Task: estimate the PBEsol result for the Zr_Hf defect in HfTi2V2N5 (I4/mmm) (1/5 substitution) (remark: doubtful: this method may have relaxed the cell to another structure than the given one).
Answer: density of states within about 0.4 eV of the Fermi level 0.574 states/eV per atom

Q: What does PBEsol give for the neutral Zn_Ga defect in IrZnGa4 (I4/mcm) (24-atom supercell)?
A: The density of states within about 0.4 eV of the Fermi level is 0.425 states/eV per atom.

Task: estimate the HSE06 result for the O_N defect (site 4 of 4) in Ti5VN3 (Cmmm) (1/12 substitution).
Answer: density of states within about 0.4 eV of the Fermi level 0.389 states/eV per atom

Q: What does r²SCAN give for the Cr_Fe defect in MnFe (P-6m2) (1/18 substitution)?
A: The density of states within about 0.4 eV of the Fermi level is 1.147 states/eV per atom.

Task: estimate the r²SCAN result for the neutral C_i defect in Zr8CO3 (C2/m) (36-atom supercell).
Answer: density of states within about 0.4 eV of the Fermi level 0.479 states/eV per atom

Task: estimate the rev-vdW-DF2 result for TaSn3Te5SSe2 (Pm).
Answer: density of states within about 0.4 eV of the Fermi level 0.466 states/eV per atom and energy of mixing from TaSn3S6Se2 and TaSn3Te6Se2 in the Pm structure -12.56 meV/atom

Q: What does SG4 give for the neutral v_Hf defect in MgHf4N5 (I4/m) (30-atom supercell)?
A: The density of states within about 0.4 eV of the Fermi level is 0.170 states/eV per atom.

Q: What does r²SCAN give for CsCl-type YIn?
A: The density of states within about 0.4 eV of the Fermi level is 0.535 states/eV per atom.

Q: What does r2SCAN+rVV10 give for a neutral H interstitial in Mg3Pd2Ag3 (P-62m) (24-atom cell)?
A: The density of states within about 0.4 eV of the Fermi level is 0.299 states/eV per atom.

Task: estimate the r²SCAN result for the neutral v_Pd defect (11-fold site) in PtPdSi (Cm) (27-atom supercell).
Answer: density of states within about 0.4 eV of the Fermi level 0.197 states/eV per atom

Q: What does mBEEF give for ZrTiV2Si8 (P1)?
A: The density of states within about 0.4 eV of the Fermi level is 0.434 states/eV per atom.

Task: estimate the HSE06 result for Ti8Nb2C7N (Cc) (large pair separation).
Answer: density of states within about 0.4 eV of the Fermi level 0.280 states/eV per atom

Q: What does PBEsol give for the neutral v_Mn defect in MnRh4AuGa2 (P4/mmm) (32-atom supercell)?
A: The density of states within about 0.4 eV of the Fermi level is 0.866 states/eV per atom, the spin polarisation near the Fermi level is 16.41 %, the net spin moment of the cell is 7.991 μB and the largest spin moment on one atom is 2.796 μB.

Task: estimate the SCAN+rVV10 result for the Ga_B defect (next to 1 C) in B6C (R-3m) (1/48 substitution).
Answer: density of states within about 0.4 eV of the Fermi level 0.124 states/eV per atom

Q: What does MS-PBEl give for the neutral H_i defect in SnMoTe4 (P-6m2) (24-atom supercell)?
A: The density of states within about 0.4 eV of the Fermi level is 0.338 states/eV per atom.

Q: What does PBEsol give for Nb substituting for Cu in θ-Al2Cu (I4/mcm) (25% Nb)?
A: The density of states within about 0.4 eV of the Fermi level is 0.430 states/eV per atom.

Q: What does r2SCAN+SOC give for Co3Si2Ge (P-3m1)?
A: The density of states within about 0.4 eV of the Fermi level is 0.395 states/eV per atom, the largest spin moment on one atom is 0.967 μB and the largest orbital moment on one atom, in size is 0.021 μB.

Q: What does HSE06 give for the As_Nb defect (12-fold site) in Nb5Se4 (I4/m) (1/15 substitution)?
A: The density of states within about 0.4 eV of the Fermi level is 0.291 states/eV per atom.

Task: estimate the PBEsol result for the neutral v_Mo defect (next to 7 Ta and 1 W) in Ta5WMo6 (Immm) (24-atom supercell).
Answer: density of states within about 0.4 eV of the Fermi level 0.727 states/eV per atom

Q: What does rSCAN give for Zr3Ti3GaSb2 (P-62m) (remark: doubtful: the cell isn't fully relaxed)?
A: The density of states within about 0.4 eV of the Fermi level is 0.516 states/eV per atom.

Q: What does HSE06 give for Nb3TaC3 (Cmcm)?
A: The density of states within about 0.4 eV of the Fermi level is 0.360 states/eV per atom.

Task: estimate the LAK result for Be4HfZr (C2/m).
Answer: density of states within about 0.4 eV of the Fermi level 0.525 states/eV per atom

Task: estimate the r²SCAN result for the neutral O_i defect in Ru5CuAl6 (Immm) (24-atom supercell).
Answer: density of states within about 0.4 eV of the Fermi level 0.401 states/eV per atom

Q: What does vdW-DF2 give for Fe2RhAu (P4/mmm)?
A: The density of states within about 0.4 eV of the Fermi level is 0.913 states/eV per atom, the spin polarisation near the Fermi level is -35.15 % and the largest spin moment on one atom is 2.792 μB.